Compound & Space group & System & Functional & Remark & Result \\
\hline
hydrogenated amorphous silicon carbide (SiC:H) with 42% H (modelled as Si40C44H60) & - & reaction Si-C + HF → Si-F + H-C of one molecule with one Si-C bond, at one 1.92 Å bond picked as typical, with the attacked Si bonded to 4 C, and the leaving C to 2 H and 2 Si at angles of 103°, 109° and 120° to the bond & transition-state theory on r2SCAN+rVV10 & not checked against measurements; the glass is a bond-switching model; the highest of 2 saddles; no tunnelling or back reaction & log₁₀ A (pre-exponential factor A in s⁻¹, with zero-point correction, 900 °C) 13.2 \\
amorphous Ga-Zn oxide (Ga:Zn = 5:1) & - & O atom (bonded to 3 Ga; 2.48 Å from the defect) at interstitial H (charge -1; as H on metal; nearest metals Ga at 1.7 Å, Ga at 2.0 Å, Ga at 2.5 Å, Zn at 2.9 Å and Ga at 3.1 Å) & HSE06 on r2SCAN geometries & such values missed their lab check; a learned potential made the glass; usually not the lowest form at this charge & nuclear quadrupole coupling constant C_Q of ¹⁷O 6.29 MHz \\
Si40O40N18C10H14 model of amorphous SiOCN with 11 at.% hydrogen & - & one H2O molecule, guest in the most stable position of one cell, its centre 1.99 Å from the nearest atom of the empty glass, nearest guest–host pair H–N at 1.83 Å & r2SCAN+rVV10 & not checked against measurements; the glass is a bond-switching model; for the intact gas, which may also react with the glass & incorporation energy E_inc (free-gas reference, negative means bound) -0.74 eV; solution-energy zero-point correction ΔE_ZPE 0.09 eV \\
gas-phase dissociative ionization e⁻ + GeCl2(NHMe2) → GeCl2⁺ + HNMe2 + 2 e⁻ & - & - & B2GP-PLYP-D3(BJ)//ωB97X-D3(BJ) & not checked against measurements & thermochemical threshold at 0 K 11.29 eV \\
the gas-phase dissociation IF2 → IF + F & - & - & r2SCAN-D4//ωB97X-D3(BJ) & not checked against measurements & bond cleavage energy at 0 K 2.39 eV \\
an O vacancy with added H near the interface of amorphous Al2O3 on bixbyite In2O3(001) & - & 1.2 Å into the amorphous Al2O3 from interface 1 & r²SCAN & one site in one model; shallow levels aren't counted; the passivant doesn't stay bonded at the defect; includes a wider rearrangement of the stack; its depth differs with its charge & stable charge state across the band gap of bixbyite In2O3 3 e \\
Co(PF3)3(a) → Co(PF3)2(a) + PF3(a), CoSi(100), Co/Si termination & - & - & harmonic transition-state theory on rev-vdW-DF2 & this method missed its lab check on barriers; no saddle, as the path falls straight to the products & log10 of the forward rate constant in s⁻¹ at 200 °C 11.2; log10 of the forward rate constant in s⁻¹ at 300 °C 11.4; log10 of the forward rate constant in s⁻¹ at 400 °C 11.6 \\
SiCl(ads) on NbSi2(10-12) with Si termination & - & - & optB88-vdW//rev-vdW-DF2 & the same calculation in rev-vdW-DF2 missed its lab check & ΔEf (vs. SiH4(g), HCl(g), H2(g)) -1.56 eV \\
amorphous HfO2 at zero adsorbate coverage & - & etch step PF3(g) → F (on 1 Hf) + PF2 (on 1 O) (PF3 breaking its P-F bond), 1.19 nm² surface cell & rev-vdW-DF2//r2SCAN+rVV10 & not checked against measurements; a lower path may exist; one patch of a glass that a learned potential made & Ea from the adsorbed state 0.16 eV; ETS − E_separated reactants -0.53 eV; barrier height for the reverse reaction 1.32 eV \\
the aqueous cleavage of the Si-Sn bond of SiH3-SnH3 (a cluster model of SiGeSn) by HF2⁻ & - & 3 further explicit waters, etchant at 1 mol/L, associative path & r2SCAN-D4/SMD//B3LYP-D4 & this method missed its lab check; in ωB97M-V/SMD it lies below a neighboring minimum, so is no barrier from that side & ΔG(TS3) vs. separated reactants (Si–F formation, H transfer, 25 °C) 31.0 kJ/mol \\
Ru(0001), with a quarter layer of O in hcp hollows (2×2) & - & C atom (in C4H10Ga; bonded to 2 H, C and Ga; one of 2 alike) of reacted GaEt3 (split into C4H10Ga (on Ru) and C2H5 (on Ru)), coverage 0.99 per nm² & PBEsol ΔSCF on r2SCAN+rVV10 geometries & its lab check passed, but had no case like this; other products may be lower & C 1s core-level binding energy relative to EF (calibrated against one experimental peak) 283.39 eV \\
shorted metal-insulator-metal capacitor with VN(110) electrodes and a wurtzite AlN(0001) dielectric & - & monodomain ferroelectric 8 cation layers thick, rocksalt-structured VN strained to be commensurate with it, sharp interfaces & LDA on r2SCAN+rVV10 geometries & the same calculation in r2SCAN+rVV10 missed its lab check; the electrode is strained by up to 7.3%; an electrode reconstructed; includes any change in the interface's bonding & Φn(P away from electrode) − Φn(P toward electrode) 0.46 eV \\
bare W(110) & - & (cyclopentadienyl)tris(dimethylamido)zirconium adsorbed, 1.13 nm² cell & RPBE//r2SCAN+rVV10 & not checked against measurements; crowded by its periodic images; the adsorbed molecule has a nearly broken bond & energy change on adsorption of the intact molecule (negative if bound) -0.39 eV \\
oxygen vacancy in amorphous gallium–zinc oxide (Ga:Zn atomic ratio 2:1) & - & structure 3, 168 atoms per cell & HISS + transition-state theory with r2SCAN prefactors & a learned potential made the glass; not checked against measurements & trap-limited defect diffusivity at 100 °C as log10(D in cm²/s), EF at the CBM, trapping in charge state 0 -37.1; trap-limited defect diffusivity at 200 °C as log10(D in cm²/s), EF at the CBM, trapping in charge state 0 -29.3; trap-limited defect diffusivity at 300 °C as log10(D in cm²/s), EF at the CBM, trapping in charge state 0 -24.3; trap-limited defect diffusivity at 400 °C as log10(D in cm²/s), EF at the CBM, trapping in charge state 0 -20.8 \\
amorphous SiO2 with 4.1 OH per 100 Å² of surface & - & reaction C2H5O* → C2H4 + OH* at a full inhibitor layer of ethanol (bound by EtOH + OH* → C2H5O* + H2O; 3.4 per nm²), 1.45 nm² supercell & optB88-vdW//r2SCAN+rVV10 & r2SCAN+rVV10 missed its lab check on layers' densities and losses; one patch of a glass that a learned potential made; the slab has a lower form & kinetic barrier 2.36 eV; reaction energy excluding product desorption 0.45 eV; ΔE_rxn (separated products) 0.98 eV; desorption energy of the gaseous by-product 0.53 eV \\
gas-phase dissociative electron attachment e⁻ + ZnMe(OEt) → ZnMe + OEt⁻ & - & - & B2GP-PLYP-D3(BJ)//ωB97X-D3(BJ) & not checked against measurements & thermochemical threshold at 0 K 2.13 eV \\
amorphous 2:1:2 indium-gallium-zinc oxide & - & Zn atom (bonded to 4 O; 3.72 Å from the defect) at an O vacancy (charge +2; the missing O was bonded to 3 In; nearest metals In at 2.2 Å, In at 2.9 Å, In at 3.0 Å, Zn at 3.1 Å and Ga at 3.6 Å) & r²SCAN & such values missed their lab check; a learned potential made the glass & C_Q (e²qQ/h) of ⁶⁷Zn -30.8 MHz; quadrupolar asymmetry parameter ηQ 0.71 \\
dissociation of adsorbed TiBr3 into adsorbed TiBr2 and Br on Si/Ti-terminated C54 TiSi2(131) (a < b < c setting) & - & - & harmonic transition-state theory on rev-vdW-DF2 & this method missed its lab check on barriers & log10 of the forward rate constant in s⁻¹ at 200 °C 7.2; log10 of the forward rate constant in s⁻¹ at 300 °C 8.1; log10 of the forward rate constant in s⁻¹ at 400 °C 8.8; common logarithm of the rate constant of the back reaction in s⁻¹ per site, at 300 °C and unit coverages 6.3 \\
amorphous InGaZnO4 (cooled at 3 K/ps) & - & O atom (bonded to 1 In, 2 Ga and 1 Zn; 2.52 Å from the defect) at an O vacancy holding one H (charge +1; as H on metal; the missing O was bonded to 1 In, 1 Ga and 2 Zn; nearest metals Zn at 1.7 Å, Zn at 1.8 Å, Ga at 2.1 Å, In at 3.0 Å and Zn at 3.2 Å) & HSE06 on r2SCAN geometries & such values missed their lab check; a learned potential made the glass; includes a lasting rearrangement of the glass & nuclear quadrupole coupling constant C_Q of ¹⁷O -2.90 MHz \\
Mo–Rh pair (neutral atoms, isolated) & - & lowest-energy state found, separate α and β spatial orbitals & scalar-relativistic PBE0 & unlike r2SCAN's & net number of unpaired spins at a separation of 0.45 Å 3 \\
otherwise H-covered 4H-SiC(000-1) with bilayer steps & - & reaction H2(g) + Cl* → H* + HCl(g) (exchange with a surface group; the two bonds swap partners) at a surface Si atom at a step's edge, a neighbouring Si bears H, 2.62 nm² cell & r2SCAN+rVV10 & - & zero-point vibrational energy (ZPVE) correction to the barrier height, measured from the adsorbed state 0.02 eV; zero-point energy correction to the transition-state energy relative to the separated reactants 0.09 eV; zero-point vibrational energy (ZPVE) correction to the adsorption energy of the reactant before it reacts 0.06 eV; change in the reaction energy on including ZPE, for separated reactants going to separated products 0.10 eV \\
the gas-phase dissociation InMe3(OH2)⁻ (in loosely held pieces) → InMe2(OH2) + CH3⁻ & - & - & ωB97M-V//ωB97X-D3(BJ) & not checked against measurements & dissociation energy D_0 2.93 eV \\
δ-Al3Pd2 & - & - & r2SCAN + Boltzmann transport & this method missed its lab check & electron mean free path in the a direction at 295 K, as the ρλ product over the electron-phonon resistivity 23.2 nm; electron mean free path in the c direction at 295 K, as the ρλ product over the electron-phonon resistivity 25.4 nm; a-axis electron mean free path at 295 K (current-weighted average) 25.1 nm; electron mean free path along [001], weighted by contribution to the current, at 295 K 27.9 nm \\
dissociation of adsorbed Mo(NH)Br3 into adsorbed MoNBr3 and H on Mo/N-terminated β-Mo2N(001) & - & - & optB88-vdW//rev-vdW-DF2 & the same calculation in rev-vdW-DF2 missed its lab check; the program warned about an electronic state & transition-state energy relative to the adsorbed reactant 1.04 eV \\
hexagonal lanthanum oxide & P-3m1 & H interstitial defect complexed with a H interstitial defect, charge -1, spin 1/2, about C2 symmetry, nucleus: La with 7 O at 2.35 to 2.76 Å, 4.81 Å from the atom with the most spin, mean of 2 alike & r2SCAN on HSE06 geometries & this charge is never the stable one & ∫(ρ↑ − ρ↓) dV over the atom's Voronoi cell 0.004 electrons \\
scission of the Si-N bond of Si(NH2)3-NHSiF3 (a Si3N4 model cluster) by HF2⁻ in aqueous solution & - & explicit solvation by 3 further H2O, 1 mol dm⁻³ etchant, by an associative mechanism & LC-ωPBE-D3(BJ)/SMD//B3LYP-D4 & this method missed its lab check; in ωB97M-V/SMD it lies below a neighboring minimum, so is no barrier from that side & ΔG‡ for Si-N cleavage with H transfer via TS3 measured from the separated reactants at 25 °C 41.8 kJ/mol \\
amorphous oxide of In and Ga in the atomic ratio 1:1 & - & O atom (bonded to 2 In and 1 Ga at 1.84 to 2.23 Å), defect-free quenched configuration #2 & r2SCAN with semicore states & such values missed their lab check; a learned potential made the glass; the sign means little, as η is near 1 & nuclear quadrupole coupling constant C_Q of ¹⁷O 4.17 MHz \\
iridium & Fm-3m & Hf substituting for Ir at the unstable stacking fault for 1/6[11-2] slip on (111) & r²SCAN & not checked against measurements & E_seg at the site nearest the fault plane, negative for binding -0.204 eV; Δγ per 1% of sites (dilute random solution estimate) -16.3 mJ/m² \\
hafnium silicate & I41/amd & O vacancy, charge +1, spin 1/2, about Cs symmetry, nucleus: Si with 3 O at 1.61 Å, with the most spin & DD-PBE0 on HSE06 geometries & this charge is never the stable one & ∫(ρ↑ − ρ↓) dV over the atom's Voronoi cell 0.534 electrons \\
amorphous 3:1:1 indium-gallium-zinc oxide & - & In atom (bonded to 4 O; to 5 O without the defect; 2.70 Å from the defect) at an O vacancy (charge +2; the missing O was bonded to 3 In and 1 Ga; nearest metals Ga at 2.1 Å, In at 2.5 Å, In at 2.5 Å, In at 2.7 Å and In at 3.3 Å) & r²SCAN & not checked against measurements; a learned potential made the glass; without the cell's charged background, about 0.2 eV higher per unit of positive charge; with the core hole its sign may differ & initial-state ΔBE(In 1s) vs. the In mean in the defect-free film 0.71 eV; initial-state indium 1s core-electron binding energy minus that of the same atom without the defect 0.20 eV \\
gas-phase DEA reaction TiCl3Br + e⁻ → TiCl2Br + Cl⁻ & - & - & ωB97M-V//ωB97X-D3(BJ) & not checked against measurements; unsure, as CCSD(T) disagrees & thermochemical threshold at 0 K 0.02 eV \\
a Si dangling bond (backed by three C) with added F near the interface of SiO2 on the polar faces of 4H-SiC (model 2) & - & 0.8 Å into the 4H-SiC from interface 1, the Si face, (0001), of 4H-SiC against SiO2 & HISS & one site in one model; the site was built around H, so may be tight; a lower structure may be missing; not checked against measurements & passivation energy (negative if exothermic) relative to molecular F2, for EF at the 4H-SiC mid-gap -5.28 eV; passivation reaction energy (negative if exothermic) from HF, releasing 1/2 H2 (Fermi level at mid-gap of 4H-SiC) -2.24 eV \\